First-principles data

formula	symmetry	case	method	remark	work function [eV]
(10-10)-oriented Ag5Al surface	P-62m	4.3 Å thin film	DFT-r2SCAN	doubtful	4.14
HfCu2Al	P63/mmc	(10-10) surface, 10.8 Å film	DFT-r2SCAN	-	3.86
LaIrAl2	Cmcm	(001) surface, 14.6 Å film	DFT-r2SCAN	-	3.82
NiAu2Zn	P4mm	(110) surface, 6.0 Å film	DFT-r2SCAN	-	4.94
(11-20)-oriented CaYCu2Ge2 surface	P-3m1	8.4 Å thin film	DFT-r2SCAN	-	3.93
MgLaYAl	-	thin (110)-oriented layer, thickness ~8 Å, Ce replacing the outermost La atoms	PBEsol+SOC	-	3.52
Mn5Al	Cmmm	(100) surface, 5.8 Å film	DFT-PBEsol	doubtful	5.01
PdAg2F5	C2/c	(100) surface, 10.0 Å film	BLYP	doubtful	5.39
(1 1 0)-oriented Gd2AgZn surface	P4/mmm	5.1 Å thin film	DFT-PBEsol	-	3.16
(1 0 0)-oriented Ca2AlF8 surface	C2/m	8.8 Å thin film	HISS	-	9.66
HfNb2Si2	P4/mbm	(100) surface, 10.2 Å film	vdW-DF-C09	-	3.86
Ti3Al	P63/mmc	(10-10) surface, 9.9 Å film	LAK	-	3.50
(0 0 1)-oriented TiCuSb surface	I4/mmm	13.4 Å thin film	DFT (LDA)	-	3.95
(0 0 1)-oriented Ti2Sn surface	Pnma	8.6 Å thin film	DFT-PBEsol	-	3.53
(1 0 0)-oriented TiPdNiAu surface	I-4m2	11.5 Å thin film	optB86b-vdW	-	4.68
Sc6Sn2O	P-3m1	(0001) surface, 5.1 Å film	r²SCAN+D3(BJ)-ATM	-	3.78
YSc4	I4/m	(110) surface, 5.2 Å film	DFT-HSE06	-	2.82
Mg2Ru2Sn	P4/mbm	(100) surface, 13.2 Å film	DFT-HSE06	-	3.92
HfAgZn	-	thin (100)-oriented layer, thickness ≈ 8 Å, indices referred to the ordered cell, Au substituted for the outermost Ag	optB86b-vdW	-	4.19
TaW2Mo	Fm-3m	(110) surface, 4.5 Å film	HSE03+SOC	-	4.60
MgScIr2Ga2	P-3m1	(11-20) surface, 4.3 Å film	HSE12	doubtful	4.10
(0 0 1)-oriented AuAg surface	Pmma	20.0 Å thin film	PBEsol+D3(BJ)	-	5.07
(0 1 0)-oriented Ca3YHf2As6 surface	C2/m	17.8 Å thin film	DFT-r2SCAN	-	4.65
(0 0 1)-oriented CrB-type MnB surface	-	4.4 Å thin film	HSEsol	-	4.70
(0 1 0)-oriented Nb3As2P surface	Imm2	10.2 Å thin film	GAM	-	4.45
Ru2PtAl3	-	thin (101)-oriented layer, film thickness ~11 Å, {310}-oriented with respect to the parent cubic axes, Ge in place of the outermost Al	BEEF-vdW	-	4.57
YNb2B6	-	thin (10-10)-oriented layer, approximately 14 Å in thickness, {11-20}-oriented with respect to the parent hexagonal axes	DFT-r2SCAN	-	5.02
(1 1 0)-oriented NiZnAl4 surface	I41/amd	4.1 Å thin film	DFT-r2SCAN	-	4.42
(0 1 0)-oriented Ti3Ru surface	Immm	6.7 Å thin film	r²SCAN+rVV10	-	4.56
(1 1 0)-oriented VWFe2 surface	P4/mmm	7.8 Å thin film	DFT-r2SCAN	-	4.76
(0 0 1)-oriented HfGe surface	Fm-3m	10.7 Å thin film	WC	-	4.37
Cu5Sb	-	thin (010)-oriented layer, thickness ~8 Å, Bi replacing the outermost Sb atoms	DFT-HSE06	-	4.11